Calculated properties

zircon-type ScAsO4, N at the O position | HSE06 (remark: further charges may be stable) | (3+/2+) defect level above the top of the valence band 1.22 eV | (3+/2+) defect level below the bottom of the conduction band 4.78 eV | (2+/+) defect level above the top of the valence band 1.69 eV | (2+/+) defect level below the bottom of the conduction band 4.31 eV | (+/0) defect level above the top of the valence band 1.98 eV | (+/0) defect level below the bottom of the conduction band 4.02 eV
(101) UAsP surface (P4/nmm, no. 129), P termination above As | r²SCAN | workfunction 4.87 eV
GaZr2(PO4)3 (R-3c, no. 167) | r²SCAN | mean atomic volume 14.8 Å3/atom
zircon-type HfSiO4, Al at the Si position | r²SCAN with HSE06 band edges (remark: further charges may be stable) | zero-phonon line for electron capture in charge state 0 6.09 eV | lattice relaxation energy for electron capture by the 0 charge state 1.23 eV | average vibrational quantum for electron capture by a centre of charge 0 61 meV | lower bound on the HR factor for electron capture at charge 0 20.2 | classical electron capture barrier ΔEb (initial charge 0) 4.79 eV | peak emission energy Eem for electron capture at charge 0 (if radiative) 4.86 eV
(0001) rhombohedral B4C surface, 3 B termination above C | r²SCAN | surface energy σ 3.58 J/m^2
(110) Ba4AgAuO6 surface (Cmcm, no. 63), Ag termination above O and 2 Ba, from the bulk band edges | HSE06 | conduction band minimum below the vacuum level 0.87 eV
NbVO5 (Pnma), (100) surface, ending in O over V | r²SCAN | position of filled surface states above the valence band edge 0.14 eV | average surface stress (fxx + fyy)/2 (positive in tension) -0.2 N/m
(0001) YHf2N3 surface (P-3m1, no. 164), half a plane of Y termination above N | r²SCAN | workfunction 3.61 eV
BaBi2O6 (P-31m), (10-10) surface, ending in half a plane of BaO2 over Bi, from the bulk band edges | HSE06 | ionization potential 7.48 eV
SrRhGe (P4/nmm, no. 129) | r²SCAN+rVV10 | exfoliation energy (E_exf) 54.0 meV/Å^2 | exfoliation energy per atom 155 meV/atom | monolayer density of states at the Fermi level 0.84 per eV per atom | work function of the layer 2.71 eV | net magnetisation M of the isolated layer 0.44 μB per formula unit
monoclinic InSe (C2/m), As on Se's site | HSE06 | (+/−) defect level above the top of the valence band 0.37 eV | (+/−) defect level below the bottom of the conduction band 1.21 eV
(001) La4Ni2Zn3 surface (P2/m, no. 10), La termination above La and Ni | r²SCAN | workfunction 2.59 eV
SiSe2 (I-42d, no. 122), O at the Se position | HSE06 | (0/2−) defect level above the top of the valence band 3.19 eV | (0/2−) defect level below the bottom of the conduction band 0.08 eV
Y2Te5 (Cmcm, no. 63) | r²SCAN+rVV10 | interlayer d-spacing of the bulk 21.78 Å | shortest distance between atoms in adjacent layers 4.32 Å
LiIO3 (Pna21), (110) surface, ending in O over I and O | r²SCAN | outward displacement of the outermost O atoms relative to the slab centre 0.13 Å
MoO3 (P63/m), O vacancy, site 6h at 0.01 0.28 0.25, in equilibrium with the phases into which the crystal would decompose | r²SCAN with HSE06 band edges (remark: further charges may be stable) | midgap formation energy 1.51 eV
HfO2 (Pca21), Mg on Hf's site next to interstitial H | HSE06 | (−/3−) defect level above the top of the valence band 4.52 eV | (−/3−) defect level below the bottom of the conduction band 1.57 eV
YPt2Ge2 (P4/nmm), (100) surface, ending in YPt2Ge2 over YPt2Ge2 | r²SCAN | surface energy σ 1.08 J/m^2
HgBeSe2 (I-42d, no. 122), N at the Se position, optimal growth conditions for forming the defect | r²SCAN with HSE06 band edges (remark: further charges may be stable) | formation energy (charge +1, Fermi level at VBM) 2.99 eV | formation energy (charge -1, Fermi level at VBM) 3.38 eV
4H-SiC (P63mc), Be on Si's site next to vanadium (V, which isn't a vacancy) on Si's site | HSE06 | net spin magnetic moment ms at defect charge 0 1 μB | net spin magnetic moment ms at defect charge -1 0 μB | net spin magnetic moment ms at defect charge -2 1 μB
MgBeSn2As4 (I-4, no. 82), O at the As position | r²SCAN+rVV10 with HSE06 band edges | (+/0) defect level above the top of the valence band 0.21 eV | (+/0) defect level below the bottom of the conduction band 1.06 eV | (0/−) defect level above the top of the valence band 0.46 eV | (0/−) defect level below the bottom of the conduction band 0.81 eV
(103) AgCuCdSiSe4 surface (I-4, no. 82), Ag termination above Se, from the bulk band edges | r²SCAN | ionization potential 5.21 eV
γ-TaON, O-on-N antisite defect, crystallographic site 4i, (x, y, z) = (0.05, 0, 0.86) | HSE06 (remark: further charges may be stable) | (+/0) defect level above the top of the valence band 3.36 eV | (+/0) defect level below the bottom of the conduction band 0.01 eV
Hg2BeTe3 (Cmc21), interstitial Be | r²SCAN+rVV10 with HSE06 band edges | unpaired electron number in the q = +2 state 0.00 | unpaired electron number in the q = 0 state 0.00 | unpaired electron number in the q = -1 state 1